| compound | symmetry | case | functional | remark | result | measured |
|---|---|---|---|---|---|---|
| a-SiO$_{2}$ (4.1 OH/nm²) | - | band of the Si-O stretch of OH bonded to Si (mixed with the motion of the slab's own bonds; the lower in wavenumber of 2 such; 2 modes per cell) at the reacting site before the step O-H* + O-HfBr3* → (O)2HfBr2* + HBr (earlier: HfBr4 binds at O-H and loses Br as HBr), 1.5 nm² surface cell | rev-vdW-DF2 | not checked against measurements; one small patch, and a learned potential made the glass | infrared intensity I$_{⊥}$ (per cell, field perpendicular to the surface plane) 54 km/mol | - |
| a-InGaZnO$_{4}$ (6.9 OH/nm²) | - | gain peak (mostly the O-H stretch of hydrogen-bonded OH bonded to In and Zn) in the infrared difference spectrum (after less before, reacting groups only, field normal to the surface, 20 cm-1 line width) of the step O-H* + O-AlMe2* → (O)2AlMe* + CH4 (earlier: AlMe3 monomer binds at O-H and loses Me as CH4), 1.2 nm² surface cell | r²SCAN+rVV10 | such values missed their lab check in r2SCAN+rVV10; one small patch, and a learned potential made the glass; noisy force constants; the product may have lower forms | vibrational frequency in the harmonic approximation 3660 1/cm | - |
| Ir | Fm-3m | randomly placed W atoms on Ir sites, 2.9 per 100 lattice sites | r²SCAN on PBEsol geometries | - | approximate Ir share of the projected DOS at the Fermi level 98 %; approximate W share of the projected DOS at the Fermi level 2 % | - |
| Si–N bond cleavage by H$_{3}$PO$_{4}$ together with H$_{3}$O⁺ in the silicon nitride cluster model Si(NHSiH$_{3}$)F$_{2}$-NHSiH$_{3}$ in aqueous solution | - | 3 additional explicit water molecules, 1 M preassociated etchant, associative pathway | B3LYP-D4/C-PCM | this method missed its lab check; ωB97M-V's Si-N barriers are far below those from measured etch rates | free energy difference at 25 °C between the two points that fix the ωB97M-V barrier (upper minus lower) 41.8 kJ mol⁻¹ | - |
| reaction Al(CH3CH(CH2)CH3)3Cl* + Ni(tmeda)Cl* → Ni(CH3CH(CH2)CH3)(tmeda)Cl* + Al(CH3CH(CH2)CH3)2Cl* on Al-terminated NiAl(100) | - | tmeda: tetramethylethylenediamine | r²SCAN+rVV10//rev-vdW-DF2 | the same calculation in rev-vdW-DF2 missed its lab check; close to its periodic image, so may depend on the cell's size; only an estimate, as no saddle converged | ΔE‡ from the separately adsorbed reactants 3.05 eV | - |
| amorphous mixed oxide of indium, gallium and zinc in the atomic proportions 1:4:1 | - | Ga atom (neighbours O at 1.84, 1.94, 2.00 and 2.06 Å; H at 1.57 Å; nearest metal Ga at 2.92 Å; 1.57 Å from the defect) at an O vacancy with one H 2.3 Å away (charge 0; as H on metal; the missing O was bonded to 1 In and 2 Ga; the metals nearest to the vacant site are Ga at 1.7 Å, Ga at 2.0 Å, In at 2.2 Å, Zn at 3.1 Å and Ga at 3.2 Å) | LAK on r²SCAN geometries | a learned potential made the glass; this form is never the stable one in HSE06 | s-channel spin population in the atom's projector augmented-wave sphere -0.006 electrons; p-orbital spin population in the atom's PAW sphere 0.003 electrons; d contribution to the atomic spin moment inside the PAW sphere 0.011 electrons | - |
| monoclinic HfO2 | P21/c | Al on Hf's site next to Ti on Hf's site, charge 0, spin 1/2, about C1 symmetry | DD-PBE0 on HSE06 geometries | a lower, rearranged state exists | total aluminum spin population -0.01 electrons; total hafnium spin population -0.01 electrons; total oxygen spin population 1.04 electrons; total titanium spin population -0.02 electrons | - |
| N substituting for O near the SiO$_{2}$/Al$_{0.25}$Ga$_{0.75}$N interfaces on both polar faces | - | 5.6 Å into the a-SiO$_{2}$ layer from interface 1 with the (0001) metal face of Al$_{0.25}$Ga$_{0.75}$N, bonded to 2 Si | HISS | one site in one model; the same calculation in HSE06 missed its lab check | effective electron correlation energy, U_eff, of the defect in charge state 0 2.19 eV | - |
| vanadium mononitride (VN) | Fm$\bar{3}$m, cubic | - | RPBE | in r2SCAN the structure is unstable, or nearly so, even before it's strained | unit-cell parameter a 4.141 Å | a = 4.14 Å (cF8) |
| N_O near the a-HfO$_{2}$/a-In$_{3}$GaZn$_{2}$O$_{8}$ interface | - | a-HfO$_{2}$ side, 0.5 Å from interface 1, local coordination 2 Hf + 1 In + 1 Zn | HSE06 hybrid DFT | one site in one model | integrated spin density in charge state +2 1 μ_B; distance from the N atom to its nearest bonded neighbor, O, in the +2 charge state 1.336 Å; IAO charge of the N atom, charge state +2 -0.48 e; peak single-atom spin from Hirshfeld population analysis, on N, in the +2 charge state 0.49 μ_B | - |
| rock salt magnesia | - | Mn substitutional on Mg, defect charge 0, electron spin 5/2, local symmetry close to Oh | DD-PBE0 on HSE06 geometries | - | total magnesium spin population 0.02 electrons; total manganese spin population 4.62 electrons; total oxygen spin population 0.36 electrons | - |
| molybdenum (Mo) | Im$\bar{3}$m, cubic | decohesion at a (100) layer of interstitial helium atoms, helium sheet concentration 2.52/nm², equivalent to 1 in every 4 primitive planar cells, neutral supercell, split at an interlayer distance of 1.58 Å | r²SCAN+rVV10 on r²SCAN geometries | not checked against measurements; r2SCAN probably overstates the clean faces' magnetism | change in work of separation per He solute atom vs. the undoped crystal, without surface relaxation -4.67 eV; σ$_{max}$ of the rigid traction–separation curve (estimated at the r²SCAN peak position) 33.2 GPa; relative change in cohesive strength vs. the pure crystal (estimated at the r2SCAN peak-stress separation) -25.6 % | - |
| O_i near the Al$_{2}$SiO$_{5}$/GaN(0001) interface | - | 1.3 Å from interface 2 into the amorphous Al$_{2}$SiO$_{5}$, N-polar (000$\bar{1}$) GaN/Al$_{2}$SiO$_{5}$, 2 Al + 1 Si neighbours in charge state +2, 3 Al in charge state -2 | r2SCAN meta-GGA | one site in one model; a metastable level in HSE06; the glass itself may hold the carrier; includes a wider rearrangement of the stack; its depth differs with its charge; the same calculation in HSE06 missed its lab check | -1/-2 CTL relative to the GaN VBM 0.27 eV | - |
| aqueous oxidation of the Si-Ge bond of Si(OH)2-Ge on an edge of a ten-atom cage cut from silicon and capped with H, as on a (100) face, with Si elsewhere (a cluster model of SiGe) by HO2⁻ | - | reactants plus 3 explicit H2O, etchant conc. 1 M, multistep oxidative route | r²SCAN-D4/SMD//B3LYP-D4 | this method missed its lab check; ωB97M-V's barriers for Ge and SiGe are far above those from measured etch rates | Gibbs free energy of activation ΔG‡ at 25 °C for the greatest climb from the reactants or any previously reached minimum 42.5 kJ mol⁻¹; base-10 logarithm of the per-bond Eyring rate in s⁻¹ at 25 °C and an etchant concentration of 1 mol L⁻¹ 5.3 | - |
| product complex for the gas-phase ligand-exchange reaction BH$_{2}$Br + AlH$_{3}$ → BH$_{3}$ + AlH$_{2}$Br | - | multiplicity: singlet | r²SCAN-D4//ωB97X-D3(BJ) | not checked against measurements | H − H(separated reactants) at 298 K -248.7 kJ mol⁻¹ | - |
| the reaction SiH3Cl* → SiH2Cl* + H* on Si-terminated IrSi(011) (axes b < a < c) precovered with 5.1 F per nm² | - | 1.57 nm² cell | harmonic transition-state theory on optB88-vdW//rev-vdW-DF2 | the same calculation in rev-vdW-DF2 missed its lab check on clean surfaces' barriers; any barrier to entering the layer is left out | log10 of the reactive sticking coefficient at 300 °C, neglecting site blocking by the layer -0.1 | - |
| CH$_{3}$CH$_{2}$C* dissociation to CH$_{3}$CHC* + H* over Si-terminated HfSi(210) (lattice constants b < c < a) | - | - | optB88-vdW//rev-vdW-DF2 | not checked against measurements | Δ$_{r}$E for separately adsorbed species 0.14 eV | - |
| tetragonal (P42/nmc) HfO2 with Y on 6.25% of the cation sites and P on 6.25% of the cation sites | - | stress-free, one quasi-random Hf28Y2P2O64 cell | r2SCAN meta-GGA | not checked against measurements; the tetragonal cell is distorted, and is tetragonal only on average | short lattice constant of the pseudocubic cell 5.073 Å; intermediate pseudocubic lattice parameter 5.106 Å; longest cell edge in the pseudocubic setting 5.191 Å | - |
| reaction Ru(CH2CHCH2)2(cod)* → Ru(CH2CHCH2)(CH2CHCH)(cod)* + H* on Ru(0001) precovered with 7.5 CO per nm² | - | 1.59 nm² cell, cod: 1,5-cyclooctadiene | rev-vdW-DF2 | - | stretched C-H bond length in the TS geometry (bond breaking) 1.67 Å; abs(ν$_{imag}$) at the TS, rigid slab 777 1/cm; net adsorbate charge at the transition state from Bader analysis 0.20 e; ΔE$_{ZPE}$‡ for the forward reaction -0.18 eV | - |
| GaAl$_{7}$N$_{8}$ | Cm, monoclinic | Ag substitutional on Al, atomically ordered alloy, substitution at the 2a Wyckoff site, 4 neighbouring N atoms, average site–N distance 1.90 Å | r²SCAN with HSE06 band edges | - | 0–0 transition energy for hole capture starting from charge state -2 2.68 eV; reorganization energy for hole capture by the q = -2 defect 0.53 eV; mean phonon energy ħω for hole capture at q = -2 63 meV; Huang–Rhys factor (lower bound) for hole capture in the -2 charge state 8.3; crossing-point barrier for nonradiative multiphonon hole capture by the center in charge state -2 2.20 eV; full width at half maximum of the emission band at 300 K for hole capture at charge -2 0.47 eV | - |
| titanium disilicide (TiSi$_{2}$) | Fddd, orthorhombic | Os interstitial defect | RPBE on r²SCAN geometries | not checked against measurements | heat of solution of Os from bulk osmium 2.71 eV | - |
| stibnite antimony(III) sulfide | Pnma, orthorhombic | Ba substitutional on Sb, Wyckoff 4c, CN = 6 (S), d$_{avg}$ = 2.84 Å, growth conditions minimizing the formation energy, with μ_Ba − μ_Ba(element) = -5.5 eV and μ_Sb − μ_Sb(element) = -0.8 eV | r²SCAN+rVV10 with HSE06 band edges | not checked against measurements | charge-state +1 formation energy (E$_{F}$ at the VB maximum) 0.60 eV; charge-state -1 formation energy (E$_{F}$ at the VB maximum) 1.46 eV; defect formation energy at mid-gap 0.55 eV | - |
| zinc blende SiGe | F$\bar{4}$3m, cubic | Cu interstitial defect, chemically ordered alloy, total spin moment of 0 μ_B in the +1 charge state and 1 μ_B in the 0 charge state | HISS | such values missed their lab check | luminescence band width at 0 K for capture of an electron by the defect with charge +1 0.05 eV; full width at half maximum of the emission band at 0 K for hole capture at charge 0 0.05 eV | - |
| wurtzite GaN | P63mc | Ca on Ga's site next to interstitial Li, charge +1, spin 1/2, about Cs symmetry, nucleus: N with 3 Ga at 1.96 to 2.00 Å and 1 Ca at 2.17 Å, with the most spin | HSE06 hybrid DFT | - | nitrogen-14 hyperfine interaction tensor eigenvalue closest to zero -3.07 MHz; intermediate-magnitude principal value of the ¹⁴N hyperfine tensor -3.12 MHz; A(¹⁴N) principal value (largest in magnitude) 106 MHz; core contribution to A$_{iso}$(¹⁴N) -36.8 MHz | - |